DFT results

orthorhombic Hf$_2$CoN (space group Cmcm), ε_[010] = -0.8%, uniaxial; HSEsol; electronic density of states near the Fermi level (within about 0.2 eV): 0.341 states/eV per atom; energy relative to the unstrained structure: 0.756 meV atom⁻¹; uniaxial stress (tension positive): -2.282 GPa
VRu2Zn (space group P4/mmm); MS-B86bl; electronic density of states near the Fermi level (within about 0.2 eV): 0.678 states/eV per atom; avg. Fermi velocity v$_F$: 3.537 10⁵ m/s
tetragonal BaFe$_2$Si$_2$N (space group I4/mmm); DFT-HSE06; electronic density of states near the Fermi level (within about 0.2 eV): 0.348 states/eV per atom; spin polarization near the Fermi level: -17.06 %; largest on-site spin moment: 2.973 μB
hexagonal TiIrGe (space group P$\bar{6}$m2), ε_[0001] = +1.5%, uniaxial; WC; electronic density of states near the Fermi level (within about 0.2 eV): 0.731 states/eV per atom; avg. Fermi velocity v$_F$: 3.831 10⁵ m/s
orthorhombic CrRh (space group Pmma), under 2 GPa; r²SCAN+rVV10; electronic density of states near the Fermi level (within about 0.2 eV): 0.980 states/eV per atom; avg. Fermi velocity v$_F$: 3.648 10⁵ m/s
3R-TaS$_2$; LAK; electronic density of states near the Fermi level (within about 0.2 eV): 0.730 states/eV per atom; avg. Fermi velocity v$_F$: 2.727 10⁵ m/s
rhombohedral Mo$_4$Rh (space group R$\bar{3}$m); HSE12s; electronic density of states near the Fermi level (within about 0.2 eV): 0.849 states/eV per atom
tetragonal YNiHgGe$_2$ (space group I$\bar{4}$m2), biaxially strained by +2.25% in the (001) plane; DFT-HSE06; electronic density of states near the Fermi level (within about 0.2 eV): 0.197 states/eV per atom; energy relative to the unstrained structure: 8.910 meV atom⁻¹; direction-averaged in-plane stress σ$_{ip}$ (positive for tension): 3.106 GPa
cubic IrPdCuAl (space group F$\bar{4}$3m); r²SCAN+rVV10; electronic density of states near the Fermi level (within about 0.2 eV): 0.353 states/eV per atom; avg. Fermi velocity v$_F$: 5.772 10⁵ m/s
Sc2NbGaC (space group P4/mmm); DFT (LDA); electronic density of states near the Fermi level (within about 0.2 eV): 0.569 states/eV per atom
Zr2TaNbGe2 (space group Immm), +1.5% biaxial strain in the (001) plane; HISS; electronic density of states near the Fermi level (within about 0.2 eV): 0.335 states/eV per atom; energy relative to the unstrained structure: 8.831 meV atom⁻¹; direction-averaged in-plane stress σ$_{ip}$ (positive for tension): 4.961 GPa
hexagonal Ti$_3$Ir$_2$NiSi$_3$ (space group P$\bar{6}$2m); WC; electronic density of states near the Fermi level (within about 0.2 eV): 0.890 states/eV per atom
BP (space group Fm-3m); TASK; electronic density of states near the Fermi level (within about 0.2 eV): 0.326 states/eV per atom; avg. Fermi velocity v$_F$: 12.59 10⁵ m/s
tetragonal Mo$_5$Nb$_3$ (space group P4/mmm); DFT (LDA); electronic density of states near the Fermi level (within about 0.2 eV): 0.502 states/eV per atom
WGe2 (space group I4/mmm), +1.5% uniaxial strain along [100], other dimensions held; BEEF-vdW; electronic density of states near the Fermi level (within about 0.2 eV): 0.306 states/eV per atom; avg. Fermi velocity v$_F$: 4.360 10⁵ m/s; energy relative to the unstrained structure: 3.172 meV atom⁻¹; uniaxial stress (tension positive): 4.511 GPa
ZrCoPtZn (space group F-43m); PBEsol+SOC; electronic density of states near the Fermi level (within about 0.2 eV): 0.447 states/eV per atom; largest on-site spin moment: 0.989 μB; maximum on-site orbital magnetic moment (absolute value): 0.035 μB
V2MoCr (space group F-43m), +3% biaxial strain in the (001) plane; DFT (LDA); electronic density of states near the Fermi level (within about 0.2 eV): 0.857 states/eV per atom; avg. Fermi velocity v$_F$: 4.969 10⁵ m/s; energy relative to the unstrained structure: 31.20 meV atom⁻¹; direction-averaged in-plane stress σ$_{ip}$ (positive for tension): 12.59 GPa
orthorhombic LaYPt$_2$ (space group Amm2); optB88-vdW; electronic density of states near the Fermi level (within about 0.2 eV): 0.676 states/eV per atom; avg. Fermi velocity v$_F$: 4.873 10⁵ m/s
WAu5 (space group R32); vdW-DF-cx (remark: doubtful: the cells may be in different spin or electronic states, so their differences needn't come from the stated change); electronic density of states near the Fermi level (within about 0.2 eV): 0.899 states/eV per atom
trigonal In$_2$Al$_2$NSb$_3$ (space group P3m1); DFT-r2SCAN; electronic density of states near the Fermi level (within about 0.2 eV): 0.132 states/eV per atom
InGa2PBi2 (space group P3m1); TASK; electronic density of states near the Fermi level (within about 0.2 eV): 0.092 states/eV per atom
orthorhombic NbVFe (space group Imma); BLYP; electronic density of states near the Fermi level (within about 0.2 eV): 1.325 states/eV per atom
tetragonal SrCa$_2$Al (space group P4/mmm); DFT (LDA); electronic density of states near the Fermi level (within about 0.2 eV): 1.011 states/eV per atom; avg. Fermi velocity v$_F$: 3.274 10⁵ m/s
orthorhombic Mn$_2$GeSe$_4$ (space group Cmmm), cell parameters taken from Mn$_2$SnSe$_4$; TM; electronic density of states near the Fermi level (within about 0.2 eV): 0.281 states/eV per atom; largest on-site spin moment: 4.208 μB
trigonal Ti$_3$S$_2$Se$_4$ (space group P$\bar{3}$m1); HSE12s; electronic density of states near the Fermi level (within about 0.2 eV): 0.126 states/eV per atom
orthorhombic Hf$_2$PtAu (space group Cmmm); DFT-HSE06; electronic density of states near the Fermi level (within about 0.2 eV): 0.657 states/eV per atom; avg. Fermi velocity v$_F$: 5.288 10⁵ m/s
tetragonal HfNb$_2$Mn$_3$ (space group P4/mmm); MS-PBEl; electronic density of states near the Fermi level (within about 0.2 eV): 0.545 states/eV per atom; largest on-site spin moment: 0.000 μB
hexagonal Y$_3$NiIn$_2$Al$_3$ (space group P$\bar{6}$2m); r²SCAN+rVV10; electronic density of states near the Fermi level (within about 0.2 eV): 0.297 states/eV per atom
tetragonal Ti$_2$TaNbRu$_4$ (space group P4/mmm); DFT-r2SCAN; electronic density of states near the Fermi level (within about 0.2 eV): 0.904 states/eV per atom
cubic PdZn$_3$N (space group Pm$\bar{3}$m), cell parameters taken from PdCu$_3$N; DFT-r2SCAN; electronic density of states near the Fermi level (within about 0.2 eV): 0.311 states/eV per atom; isotropically averaged Drude plasma energy: 5.650 eV; bulk resistivity × MFP, directional mean: 10.38 10⁻¹⁶ Ω m²
orthorhombic Y$_2$Ir$_2$Cu (space group Immm), ε_[010] = -3%, uniaxial; r²SCAN+SOC; electronic density of states near the Fermi level (within about 0.2 eV): 0.651 states/eV per atom; energy relative to the unstrained structure: 7.231 meV atom⁻¹; uniaxial stress (tension positive): -3.993 GPa
hexagonal Ni$_6$Ge$_2$Si (space group P$\bar{6}$2m), biaxially strained by -2% in the (0001) plane; DFT-PBEsol; electronic density of states near the Fermi level (within about 0.2 eV): 0.298 states/eV per atom; energy relative to the unstrained structure: 0.751 meV atom⁻¹; direction-averaged in-plane stress σ$_{ip}$ (positive for tension): -0.616 GPa